Computed values

With PBEsol, we obtain for Ag2Sb2MnTe6 (C2/m) an average DOS within approximately ±0.4 eV of the Fermi level of 0.380 states/eV per atom, a spin polarization near EF of 31.79 %, a Hill shear modulus of 19.12 GPa, an E_Hill of 50.42 GPa, a maximum local spin moment of 3.546 μ_B and a Voigt-Reuss-Hill Poisson ratio ν_VRH of 0.318.

Calculations on W5Te8 (C2/m) (+0.75% uniaxial strain along [001]) with PBEsol yield an average DOS within approximately ±0.4 eV of the Fermi level of 0.570 states/eV per atom, an E(ε) − E(0) of 0.543 meV/atom and a uniaxial stress (tension positive) of 0.941 GPa.

With TM, we obtain for MnNi5Al (P4/mmm) (remark: not the ground state) an average DOS within approximately ±0.4 eV of the Fermi level of 1.040 states/eV per atom and a maximum local spin moment of 2.919 μ_B.

With mBEEF, we obtain for Ti2MoWAg6Al6 (Fmmm) an average DOS within approximately ±0.4 eV of the Fermi level of 0.653 states/eV per atom.

Calculations on C2H10N2Te5 (P21212) with vdW-DF2 yield an average DOS within approximately ±0.4 eV of the Fermi level of 0.151 states/eV per atom.

With r2SCAN, we obtain for Hf4Zn2Cd5 (P2/m) an average DOS within approximately ±0.4 eV of the Fermi level of 0.703 states/eV per atom.

With SOGGA, we obtain for ScFeSb (P63mc) (no spin) an average DOS within approximately ±0.4 eV of the Fermi level of 1.020 states/eV per atom and a total energy with respect to the ferromagnetically initialised solution of 55.60 meV per Fe atom.

Calculations on Sc6CuAuAl4 (I4/mmm) with PBEsol yield an average DOS within approximately ±0.4 eV of the Fermi level of 0.711 states/eV per atom, a Hill shear modulus of 41.50 GPa, an E_Hill of 107.7 GPa, an elastic constant C11 of 172.7 GPa, an elastic constant C12 of 21.39 GPa and an elastic constant C13 of 77.33 GPa.